Calculated properties

An ordered monolayer of the alcohol C18H38O (R-OH → RO* + H*, R = octadecyl, H* on a surface anion) on bare β-Ga2O3(010) was studied in r2SCAN+rVV10 on rev-vdW-DF2 geometries (remark: this kind of calculation missed its lab check; at one density or more, includes a rearrangement of the surface), where its molecular areal density of lowest energy per molecule (candidates 1.46, 2.91 and 4.37) equals 1.46 molecules/nm².
An ordered monolayer of the phosphonic acid C11H23O3P (R-PO(OH)2 → RPO3H* + ½ H2, R = undec-10-enyl) on clean Ni(111) was studied in rev-vdW-DF2 (remark: this kind of calculation missed its lab check), where its molecular areal density of lowest energy per molecule (candidates 3.21, 3.85 and 4.81) equals 4.81 molecules/nm².
Within rev-vdW-DF2, an ordered monolayer of the alkyne C8H6 (R-C≡CH → RCC* + ½ H2, R = phenyl) on clean Co(0001) (remark: this kind of calculation missed its lab check) is found to have a molecular areal density of lowest energy per molecule (candidates 3.17, 3.81 and 4.76) of 3.17 molecules/nm².
An ordered monolayer of the thiol C12H10S (R-SH → RS* + ½ H2, R = biphenyl-4-yl) on clean Al(111) was studied in optB88-vdW on rev-vdW-DF2 geometries (remark: this kind of calculation missed its lab check), where its molecular areal density of lowest energy per molecule (candidates 3.63, 4.15 and 4.84) equals 3.63 molecules/nm².
An ordered monolayer of the thiol C12H26S (R-SH → RS* + ½ H2, R = dodecyl) on adsorbate-free NiAl(110) was studied in BEEF-vdW on rev-vdW-DF2 geometries (remark: this kind of calculation missed its lab check), where its packing density with the lower energy per molecule (3.46 vs. 4.33) equals 3.46 molecules/nm².
Within BEEF-vdW on rev-vdW-DF2 geometries, an ordered monolayer of the alcohol C12H26O (R-OH → RO* + ½ H2, R = dodecyl) on clean Ta(110) (remark: this kind of calculation missed its lab check) is found to have a molecular areal density of lowest energy per molecule (candidates 3.72, 4.35 and 5.21) of 4.35 molecules/nm².
An ordered monolayer of the thiol C4H10S (R-SH → RS* + H*, R = butyl, H* on a surface anion) on adsorbate-free MgO(100) was studied in rev-vdW-DF2 (remark: this kind of calculation missed its lab check; at one density or more, protons moved, so the layer isn't quite the equation's product), where its molecular areal density of lowest energy per molecule (candidates 3.25, 3.79 and 4.55) equals 4.55 molecules/nm².
An ordered monolayer of the phosphonic acid C18H39O3P (R-PO(OH)2 → RPO3H* + ½ H2, R = octadecyl) on clean Ti(0001) was studied in BEEF-vdW on rev-vdW-DF2 geometries (remark: this kind of calculation missed its lab check; r2SCAN+rVV10's magnetism here may be an artefact; at one density or more, without spin, though the layer may be magnetic; at one density or more, a packing that reacted further is lower, so the layer may not last; at one density or more, a packing with broken molecules is lower, so the layer may not last), where its molecular areal density of lowest energy per molecule (candidates 3.37, 3.85 and 4.49) equals 3.37 molecules/nm².
An ordered monolayer of the thiol C6H5F9S (R-SH → RS* + H*, R = 1H,1H,2H,2H-perfluorohexyl, H* on a surface anion) on adsorbate-free AlN(101̄0) was studied in r2SCAN+rVV10 on rev-vdW-DF2 geometries (remark: this kind of calculation missed its lab check), where its molecular areal density of lowest energy per molecule (candidates 2.16, 2.59 and 3.24) equals 2.16 molecules/nm².
Within BEEF-vdW on rev-vdW-DF2 geometries, an ordered monolayer of the thiol C2H6S (R-SH → RS* + ½ H2, R = ethyl) on bare Rh(111) (remark: this kind of calculation missed its lab check) is found to have a molecular areal density of lowest energy per molecule (candidates 4.02, 4.6 and 5.36) of 4.02 molecules/nm².
Within r2SCAN+rVV10 on rev-vdW-DF2 geometries, an ordered monolayer of the amine C12H27N (R-NH2 → RNH2*, R = dodecyl) on clean Ir(111) (remark: this kind of calculation missed its lab check) is found to have a molecular areal density of lowest energy per molecule (candidates 3.93, 4.49 and 5.24) of 3.93 molecules/nm².
Within BEEF-vdW on rev-vdW-DF2 geometries, an ordered monolayer of the carboxylic acid C7H6O2 (R-COOH → RCOO* + H*, R = phenyl, H* on a surface anion) on uncoated hexagonal La₂O₃ (0001) (remark: this kind of calculation missed its lab check; at one density or more, includes a rearrangement of the surface) is found to have a molecular areal density of lowest energy per molecule (candidates 2.99, 3.74 and 4.99) of 2.99 molecules/nm².
Within rev-vdW-DF2, an ordered monolayer of the alcohol C4H10O (R-OH → RO* + ½ H2, R = butyl) on adsorbate-free TiN(100) (remark: this kind of calculation missed its lab check) is found to have a molecular areal density of lowest energy per molecule (candidates 3.2, 3.74 and 4.48) of 3.20 molecules/nm².
Within optB88-vdW on rev-vdW-DF2 geometries, an ordered monolayer of the alcohol C10H5F17O (R-OH → RO* + ½ H2, R = 1H,1H,2H,2H-perfluorodecyl) on clean Mo(110) (remark: this kind of calculation missed its lab check) is found to have a molecular areal density of lowest energy per molecule (candidates 2.38, 2.86 and 3.58) of 2.86 molecules/nm².